{"compound": "α-Al2O3", "space_group": "R-3c", "system": "C on Al's site next to interstitial H, charge -1, spin 1/2, about C1 symmetry", "method": "HSE06", "remark": "this charge is never the stable one", "net spin on all the Al atoms [electrons]": 0.03, "net spin on all the C atoms [electrons]": 0.70, "net spin on all the H atoms [electrons]": 0.03, "net spin on all the O atoms [electrons]": 0.24}